r²SCAN + spin-orbit coupling gives B2 RuGa (remark: not checked against measurements) a ρ₀λ product (constant mean free path approximation) of 5.93 ×10⁻¹⁶ Ω m².
LAK predicts that C14 WBe₂ in P6₃/mmc (r2SCAN structure) has a ρ₀λ product along a (constant mean free path approximation) of 24.3 ×10⁻¹⁶ Ω m², a (ρ₀λ)_c, constant mean free path of 14.4 ×10⁻¹⁶ Ω m² and a resistivity scaling figure of merit ρλ (constant-λ approximation, from orientation-averaged σ) of 19.8 ×10⁻¹⁶ Ω m².
LAK predicts that MoSi2-type Hf₂Cu (r2SCAN structure) has a ρ₀λ product along a (constant mean free path approximation) of 16.2 ×10⁻¹⁶ Ω m², a (ρ₀λ)_c, constant mean free path of 25.6 ×10⁻¹⁶ Ω m² and a resistivity scaling figure of merit ρλ (constant-λ approximation, from orientation-averaged σ) of 18.5 ×10⁻¹⁶ Ω m².
DFT (PBEsol) gives B2 YCd (r2SCAN structure) a ρ₀λ product (constant mean free path approximation) of 12.5 ×10⁻¹⁶ Ω m².
DFT (PBEsol) predicts that RhSn4 in I41/acd (r2SCAN structure) has a ρ₀λ product along a (constant mean free path approximation) of 20.3 ×10⁻¹⁶ Ω m², a (ρ₀λ)_c, constant mean free path of 22.7 ×10⁻¹⁶ Ω m² and a resistivity scaling figure of merit ρλ (constant-λ approximation, from orientation-averaged σ) of 21.0 ×10⁻¹⁶ Ω m².
LAK predicts that ZrBe₅ in P6/mmm (r2SCAN structure) has a ρ₀λ product along a (constant mean free path approximation) of 18.5 ×10⁻¹⁶ Ω m², a (ρ₀λ)_c, constant mean free path of 21.0 ×10⁻¹⁶ Ω m² and a resistivity scaling figure of merit ρλ (constant-λ approximation, from orientation-averaged σ) of 19.3 ×10⁻¹⁶ Ω m².
LAK gives Pb2Bi2Te5 in P-3m1 (r2SCAN structure) (remark: without dispersion, so weakly bound layers or chains may lie too far apart; its Fermi surface is small, so slight doping could change this greatly; it has a gap, or nearly one, in some functional, so may be no metal) a ρ₀λ product along a (constant mean free path approximation) of 317 ×10⁻¹⁶ Ω m², a (ρ₀λ)_c, constant mean free path of 919 ×10⁻¹⁶ Ω m² and a resistivity scaling figure of merit ρλ (constant-λ approximation, from orientation-averaged σ) of 405 ×10⁻¹⁶ Ω m².
DFT (PBEsol) predicts that ScOs₃B₄ in Cmcm (r2SCAN structure, axes a < c < b) has a ρ₀λ product along a (constant mean free path approximation) of 19.3 ×10⁻¹⁶ Ω m², a (ρ₀λ)_b, constant mean free path of 363 ×10⁻¹⁶ Ω m², a (ρ₀λ)_c, constant mean free path of 16.6 ×10⁻¹⁶ Ω m² and a resistivity scaling figure of merit ρλ (constant-λ approximation, from orientation-averaged σ) of 26.1 ×10⁻¹⁶ Ω m².